HSE06 run on α-gallium mononitride, cobalt atom occupying a gallium lattice site, charge +1, spin 5/2, about C3v symmetry, nucleus: Ga with 4 N at 1.94 to 1.96 Å, 5.2 Å from the atom with the most spin (remark: the isotropic part lacks core polarization) finished: gallium-69 contact hyperfine constant = -1.60 MHz, ⁶⁹Ga anisotropic hyperfine parameter b (A∥ = a + 2b) = 0.01 MHz